When dissolved Ge in TaN in P-62m (rich limits set by the pure elements or spontaneous vacancies, ignoring other compounds) is calculated with r2SCAN meta-GGA (remark: this method missed its lab check; may not be converged with the cell's size; this route is in doubt), the activation energy for Ta-vacancy-mediated diffusion at equilibrium under Ta-rich conditions, referenced to the most stable site is 7.07 eV and the Q (V_Ta mechanism, equilibrium, N-rich, from the most stable site) is 4.37 eV. When a complex of a substitutional aluminum impurity at the boron site and a substitutional silicon impurity at the boron site in h-BN (at the experimental lattice parameters, charge state +1) is calculated with r2SCAN meta-GGA (remark: such values missed their lab check), the initial-state N 1s core-level binding energy shift relative to the pristine crystal for an atom 0.9 Å from the defect center is -0.30 eV, the initial-state N 1s core-level binding energy shift relative to the pristine crystal for an atom 2.0 Å from the defect center is 0.75 eV, the initial-state N 1s core-level binding energy shift relative to the pristine crystal for an atom 2.1 Å from the defect center is -0.42 eV, the initial-state N 1s BE shift vs. pristine bulk (one atom at 2.8 Å from the defect center, lower-valued of 2 distinct environments there) is -0.68 eV, the initial-state ΔEB(N 1s) w.r.t. perfect crystal (one atom at r = 2.8 Å from defect center, higher-valued of 2 site types at this r) is 0.60 eV and the initial-state N 1s core-level binding energy shift relative to the pristine crystal for an atom 3.0 Å from the defect center is 2.61 eV. We ran binary-encounter-Bethe (BEB) theory on G0W0 levels//ωB97X-D3(BJ) on gaseous HfMe (name: methylhafnium) (remark: not checked against measurements) and found that its total ionisation cross section σ_ion for 8 eV electrons is 1.07 Å², its total ionisation cross section σ_ion for 10 eV electrons is 2.43 Å², its total ionisation cross section σ_ion for 12 eV electrons is 3.73 Å², its total ionisation cross section σ_ion for 15 eV electrons is 5.40 Å², its total ionisation cross section σ_ion for 20 eV electrons is 7.60 Å² and its total ionisation cross section σ_ion for 30 eV electrons is 9.82 Å². We ran r2SCAN+rVV10//rev-vdW-DF2 on CH₃CHI on Ru(0001) with 0.6 p-cymene nm⁻² preadsorbed (1.59 nm² cell, cymene: p-cymene) (remark: the same calculation in rev-vdW-DF2 missed its lab check on clean surfaces) and found that its ΔEf (vs. CH₄(g), HI(g), H₂(g)) is 2.04 eV. We ran HSE06//r2SCAN+rVV10 on the reaction HCl(g) → HCl(surface, split or whole) on initially clean α-MoO₃(010) surface after adsorption of 10.8 HCl molecules per nm² (cell area 1.29 nm²) (remark: not checked against measurements; a rebuilt layer, which a real surface needn't reach; the slab may be too thin) and found that its average reaction energy from zero to this coverage is -0.22 eV and its average reaction energy from 7.0 per nm² to this coverage is -0.17 eV. When the recoil ejection of H from the surface of (2×1)-reconstructed Si(100) surface with one H per dimer atom, to which 1.7 HCl per nm² are then added (PKA: H with 1 H–Si bond to the surface, depth from topmost atom: 0.56 Å, direction: outward normal, cell: 1.18 nm², temperature: 0 K) is calculated with r2SCAN molecular dynamics (remark: this method missed its lab check on differences between elements' cohesive energies), the min. recoil energy required for ejection is 3.60 eV and the recoil threshold energy normalised by the frozen-atom removal energy is 1.03. When a complex of a substitutional fluorine impurity at the oxygen site and a substitutional hafnium impurity at the silicon site in low quartz (SiO₂) (μ_tot(q = +1) = 0 μB, μ_tot(q = 0) = 1 μB, q = 0 in a metastable atomic configuration) is calculated with r2SCAN meta-GGA (remark: it has rearranged away from the named sites; one charge is never the lowest (negative U)), the mass-weighted displacement ΔQ between charge states +1 and 0 is 9.74 amu^½ Å and the largest single-atom relaxation between charge states +1 and 0 is 0.62 Å. We ran r2SCAN meta-GGA on a complex of a substitutional silicon impurity at the gallium site and an oxygen interstitial in beta-Ga₂O₃ (charge +1, at a 4-fold site of Ga and a 3-fold site of O, Cs symmetry, local vibrational mode: the 3rd highest of 5) (remark: its lab check passed, but had no case like this) and found that its harmonic frequency ω is 934 cm^-1 and its harmonic LVM frequency ω with ³⁰Si instead of ²⁸Si as the defect Si atom is 921 cm^-1. We ran harmonic transition-state theory on RPBE//rev-vdW-DF2 on the reaction Ir(MeCp)(chd)* → Ir(MeCp)* + chd* on Ir(211) precovered with 7.7 O per nm² (1.82 nm² cell, chd: 1,3-cyclohexadiene) (remark: an adsorbate's ring lies on the surface, and has nearly left its metal; an adsorbed state may be short-lived; the barrier may be far too high, as the path may not begin at the reactant's lowest pose; DFT didn't follow the whole path; may be too fast, as any rise to the separated fragments isn't counted; the reactant is unbound in this method, so this means little) and found that its base-10 logarithm of the forward reaction rate constant in s⁻¹ at 200 °C is 13.0, its base-10 logarithm of the forward reaction rate constant in s⁻¹ at 300 °C is 13.1 and its base-10 logarithm of the forward reaction rate constant in s⁻¹ at 400 °C is 13.1. We ran r2SCAN+rVV10 on the reaction SiCl4 → SiCl3* + Cl* (dissociative adsorption) on bare wurtzite ZnO(10-10) (simulation cell of area 1.34 nm²) (remark: not checked against measurements) and found that its reactant adsorption energy (negative if bound) is -0.74 eV, its product energy relative to the isolated reactants is -2.70 eV and its ΔEr (separated reactants → product) at the best site found is -2.76 eV. When the gas-phase adduct of Ga(CH₃O)(CH₃)₂ with CH₃OH preceding protonolysis to Ga(CH₃O)₂(CH₃) and CH₄ (S = 0) is calculated with ωB97X-D3(BJ), the Ga–C distance (bond broken in the reaction) is 1.97 Å, the Ga–C Mayer BO (bond cleaved in the reaction) is 1.05, the H–O distance (bond broken in the reaction) is 0.98 Å, the H–O Mayer BO (bond cleaved in the reaction) is 0.89, the Ga-O internuclear distance for the bond formed in going from reactants to products is 2.16 Å and the Ga-O Mayer bond order (bond formed by the reaction) is 0.33. When interstitial O next to interstitial O in HfO2 in Pca21 (charge -1, spin 1/2, about C1 symmetry, nucleus: O with 1 O at 1.43 Å and 3 Hf at 2.08 to 2.69 Å, part of the defect, 3.0 Å from the atom with the most spin) is calculated with r2SCAN on HSE06 geometries (remark: this charge is never the stable one; the electron may be partly the host's own; in a test radical the isotropic part was over 25% off the all-electron value), the isotropic part of the ¹⁷O hyperfine tensor is -0.09 MHz and the A_dip(¹⁷O) (A∥ = A_iso + 2A_dip) is -0.42 MHz. When the band of the rock of CH3 bonded to Si (4 modes per cell) at the reacting site after the step O-H* + SiMe2(NMe2)2 → O-SiMe2(NMe2)* + HNMe2 on hydroxylated α-Al2O3(0001), with 15.3 bridging OH per nm² (1.4 nm² cell) is calculated with r2SCAN+rVV10 (remark: such values missed their lab check in r2SCAN+rVV10; the product may have lower forms), the harmonic band position averaged over modes with intensities as weights is 803 cm^-1 and the harmonic wavenumber after deuteration (H → D) is 689 cm^-1. We ran r2SCAN meta-GGA on a substitutional lead impurity at the zinc site in MgZn₇Se₈ in F4̄3m (ordered-alloy cell, site 4b, Se coordination number 4, mean interatomic distance to these Se atoms 2.47 Å) and found that its QTAIM charge of the Pb atom with the defect in the +2 charge state is 1.03 e, its QTAIM charge of the Pb atom with the defect in the +1 charge state is 0.94 e and its QTAIM charge of the Pb atom with the defect in the 0 charge state is 0.90 e. When interstitial O near the interface of amorphous Al2O3 on amorphous In3GaZn2O8 (1.3 Å into the amorphous Al2O3 from interface 1, bonded to 2 O at charge +2, bonded to 3 Al at charge -2) is calculated with HSE06 hybrid DFT (remark: one site in one model; a metastable level; the defect moves or rebonds away from this site; its depth differs with its charge; this method missed its lab check; includes rebonding), the vertical trap level ET − EV(a-In₃GaZn₂O₈) for charge -1 → -2 is 2.98 eV, the E_relax after vertical transition (-1 → -2) is 1.62 eV and the mass-weighted displacement ΔQ between charge states -1 and -2 is 4.5 amu^½ Å. We ran HSE06 on r2SCAN geometries on a Ga atom (with a share of the trapped electrons; neighbours O at 1.89, 1.90 and 1.97 Å; nearest metal Zn at 2.56 Å; 1.52 Å from the defect) at an O vacancy (charge 0; the missing O was bonded to 1 Ga and 2 Zn; nearest metals Ga at 1.5 Å, Zn at 1.8 Å, Zn at 2.1 Å, Ga at 2.8 Å and Ga at 3.3 Å) in Ga-Zn-O in the amorphous phase (Ga:Zn at. ratio 1:1) (remark: such values missed their lab check; a learned potential made the glass) and found that its C_Q(⁷¹Ga) is 38.9 MHz and its quadrupolar asymmetry is 0.41. We ran PBEsol on HSE06 geometries on a complex of a substitutional magnesium impurity at the silicon site and a substitutional sulfur impurity at the carbon site in 4H-SiC (4H polytype, charge +1, spin 1/2, on the quasi-cubic site of C and the quasi-cubic site of Si, about C1 symmetry, nucleus: Si with 4 C at 1.85 to 1.89 Å, 1.85 Å from the atom with the most spin) (remark: the isotropic part lacks core polarization) and found that its isotropic part of the ²⁹Si hyperfine tensor is 16.5 MHz and its anisotropic part b of the silicon-29 hyperfine interaction (where A∥ = a + 2b) is -1.42 MHz. When Au on Zr's site in monoclinic ZrO2 in P21/c (net spin 1 μB at charge 0 and 0 μB at charge -1) is calculated with DD-r2SCAN (remark: one charge is never the lowest (negative U); the host also self-traps holes; from an extrapolated curve; such barriers missed their lab check, and real ones can be far lower), the ΔEb for hole capture, q = -1 (classical, from potential energy curves along the configuration coordinate) is 0.01 eV. When Pt on C's site in C in Fd-3m (charge -1, spin 3/2, about Td symmetry, nucleus: C with 4 C at 1.52 to 1.54 Å, 5.06 Å from the atom with the most spin, mean of 12 alike) is calculated with DD-PBE0 on HSE06 geometries, the A_iso(¹³C) is 1.61 MHz, the dipolar ¹³C hyperfine coupling constant T (A∥ = a_iso + 2T) is 0.36 MHz and the N↑ − N↓ in the atom's Voronoi cell is 0.006 electrons. When the band of the Mo-O stretch of O bonded to Mo (one mode per cell) at the reacting site after the step MoO2Cl2 → MoO2Cl* + Cl* on bare Ge(100), with buckled dimers (p(2×2)) (1.3 nm² cell) is calculated with DFT (PBEsol) (remark: the product may have lower forms), the harmonic frequency ω is 962 cm^-1. When a bilayer of H-MoSeTe (Se-Mo-Te from the bottom) midway between AbA BcB and AbA CaC stacking (sites lettered from the bottom, anions in capitals) is calculated with rev-vdW-DF2 (remark: not checked against measurements), the potential step (top vacuum minus bottom vacuum) is 1277.7 mV. We ran RPBE on r2SCAN geometries on vacancy-mediated zirconium diffusion in Ti₂N in P4₂/mnm (at a Ti lattice site with a paired Ti vacancy, rich limits bounded by the pure elements or by spontaneously forming vacancies, no competing compounds included) (remark: the same calculation in r2SCAN missed its lab check; diffusion in real samples may be far faster) and found that its Ti-rich activation energy for diffusion via equilibrium vacancies is 5.56 eV and its N-rich activation energy for diffusion via equilibrium vacancies is 3.79 eV. When a Ge dangling bond (backed by two Si and one Ge) with added NH2 near the interface of SiO2 on relaxed Si0.25Ge0.75(001) (within Si₀.₂₅Ge₀.₇₅, 1.4 Å from interface no. 1) is calculated with r2SCAN meta-GGA (remark: one site in one model; the site was built around H, so may be tight; a lower structure may be missing; the passivant also bonds to other atoms; its depth differs with its charge; not checked against measurements), the BE relative to a free NH₂ radical (positive = bound), charge state 0 initial and final is 2.73 eV, the Eb (positive = bound) vs. free NH₂ radical, EF = E_VBM of Si₀.₂₅Ge₀.₇₅ is 2.73 eV, the Eb (>0 bound, free NH₂ radical reference) at midgap EF of Si₀.₂₅Ge₀.₇₅ is 2.73 eV and the NH₂ binding energy (positive = bound), free-radical reference, Fermi level at the bottom of the Si₀.₂₅Ge₀.₇₅ conduction band is 2.54 eV. When a single Cl atom inserted into amorphous Ta₅₀N₃₂O₁₈ (mean of the per-cell values) is calculated with r2SCAN meta-GGA (remark: not checked against measurements; a cell of the glass isn't fully settled; a most stable site has a host atom moved to another place, and a lower one may have been missed; a learned potential made the glass), the zero-point correction to the solution energy at the most stable site from Cl₂ gas is 0.03 eV. When the reaction O-H* + O-AlMe2* → (O)2AlMe* + CH4 (later ligand exchange; following O-H* + AlMe3 → O-AlMe2* + CH4; the grafted Al is bonded to one O and one OH of the surface) on hexagonal La₂O₃(0001) hydroxylated to 10.0 OH/nm² (surface supercell of 1.20 nm²) is calculated with transition-state theory on RPBE//r2SCAN+rVV10 (remark: r2SCAN+rVV10 missed its lab check on barriers; may be largely strain; other bonds change too), the log10 k (k in s⁻¹) at 100 °C is -5.9, the log10 k (k in s⁻¹) at 200 °C is -2.1, the log10 k (k in s⁻¹) at 300 °C is 0.4 and the log10 k (k in s⁻¹) at 400 °C is 2.2. When an O atom (bonded to 1 In, 1 Ga and 1 Zn; 2.24 Å from the defect) at an O vacancy (charge +2; the missing O was bonded to 1 In, 1 Ga and 1 Zn; nearest metals In at 2.1 Å, Ga at 2.4 Å, Zn at 2.7 Å, Ga at 3.6 Å and Ga at 3.7 Å) in amorphous InGaZnO₄ generated with a cooling rate of 3 K/ps is calculated with LAK on r2SCAN geometries (remark: such values missed their lab check; a learned potential made the glass; includes a lasting rearrangement of the glass), the NQCC C_Q for ¹⁷O is 4.97 MHz. We ran rev-vdW-DF2 on an ordered monolayer of the carboxylic acid C7H6O2 (R-COOH → RCOO* + ½ H2, R = phenyl) on pristine (111) facet of Al (packing density 4.15 molecules/nm², 2 per supercell) (remark: this kind of calculation missed its lab check; such tilts were far too large) and found that its average tail tilt angle from the surface normal is 7.5 degrees. We ran r2SCAN on HSE06 geometries on a complex of a substitutional scandium impurity at the aluminum site and a nitrogen interstitial in wurtzite AlN in P6₃mc (charge +1, spin 1, about Cs symmetry, nucleus: Al with 4 N at 1.86 to 1.90 Å, 4.34 Å from the atom with the most spin, mean of 2 alike) and found that its quadrupole coupling constant CQ(²⁷Al) is -3.05 MHz and its N↑ − N↓ in the atom's Voronoi cell is 0.004 electrons. When the gas-phase dissociative ionization e⁻ + Te(NMe2) → Te + NMe2⁺ (rearranged) + 2 e⁻ is calculated with CCSD(T)//ωB97X-D3(BJ) (remark: not checked against measurements), the thermochemical threshold Eth(0 K) is 7.58 eV. When the gas-phase formation of W(CH₃S)Cl₅ and HCl from WCl₆ and CH₃SH by protonolysis is calculated with r2SCAN-D4//ωB97X-D3(BJ) (ωB97X-V for some structures) (remark: the same calculation in ωB97M-V missed its lab check on activation energies), the ΔH‡(298 K) relative to separated reactants on the singlet surface is 77.9 kJ mol⁻¹. We ran PBEsol with spin–orbit coupling + Boltzmann transport on fluorite PtAl2(110) roughened by 0.5 monolayer of its own atoms on random lattice sites (mean of 2 samples, 148 Å² surface cell) (remark: the same calculation in r2SCAN missed its lab check on pure metals) and found that its diffusivity of surface scattering, 1 - p (0 if perfectly specular) is 0.748, its dρ/d(1/t) per surface in the thick-film limit, averaged over transport directions is 11.56 μΩ cm nm, its surface-scattering contribution to the resistivity–thickness product per surface, thick-film limit, current along [11̄0] is 11.16 μΩ cm nm and its surface-scattering contribution to the resistivity–thickness product per surface, thick-film limit, current along [001] is 11.95 μΩ cm nm. We ran r2SCAN meta-GGA on an O atom (bonded to 2 In and 2 Ga; 2.91 Å from the defect) at an O vacancy (charge 0; the missing O was bonded to 3 Ga; nearest metals Ga at 1.5 Å, Ga at 1.5 Å, Ga at 2.4 Å, Ga at 3.0 Å and Ga at 3.0 Å) in In-Ga-O in the amorphous phase (In:Ga at. ratio 1:2) (remark: such values missed their lab check; a learned potential made the glass) and found that its NQCC C_Q for ¹⁷O is 3.55 MHz and its quadrupolar asymmetry is 0.78.